Calculated properties

Within DFT-LDA, NiCoSi4 [R-3m] is found to have a density of states within about 0.2 eV of the Fermi level of 0.173 states/eV per atom.

HfZrS4 [P-3m1] (ε_biax = +1.2% in the (0001) plane) was studied in PBE+D3(BJ), where its strain normal to the (0001) plane equals -0.486 %.